Q: What does DFT-r2SCAN give for CrTi2B6 (P6/mmm, no. 191) (remark: metallic, and in good metals electrons carry most of the heat)?
A: The Pugh's ductility index (B/G) is 1.02, the compressional wave velocity is 11.0 km s⁻¹, the transverse sound velocity is 7.18 km s⁻¹, the mean sound speed is 7.87 km s⁻¹, the ΘD is 1158 K and the κ_min is 3.4 W/m-K.

Q: What does DFT-r2SCAN give for RuW4V5 (P4/mmm, no. 123) (remark: metallic, and in good metals electrons carry most of the heat)?
A: The Pugh's ductility index (B/G) is 2.98, the compressional wave velocity is 5.47 km s⁻¹, the transverse sound velocity is 2.64 km s⁻¹, the mean sound speed is 2.96 km s⁻¹, the ΘD is 364 K and the κ_min is 1.0 W/m-K.

Task: estimate the DFT-r2SCAN result for MnNdGeH (P4/nmm, no. 129) (remark: metallic, and in good metals electrons carry most of the heat).
Answer: Pugh's ductility index (B/G) 1.36, compressional wave velocity 4.79 km s⁻¹, transverse sound velocity 2.92 km s⁻¹, mean sound speed 3.22 km s⁻¹, ΘD 376 K and κ_min 0.91 W/m-K

Task: estimate the DFT-r2SCAN result for SnAlAg (P21/m, no. 11) (remark: metallic, and in good metals electrons carry most of the heat).
Answer: Pugh's ductility index (B/G) 3.34, compressional wave velocity 3.69 km s⁻¹, transverse sound velocity 1.71 km s⁻¹, mean sound speed 1.92 km s⁻¹, ΘD 210 K and κ_min 0.53 W/m-K